With derived from HSE06 under pressure (with r2SCAN+rVV10's cells and pressures), we obtain for RbTbO2 in R-3m (remark: 4f levels left out) an absolute value of dE_g/d ln V in HSE06 of 0.85 eV.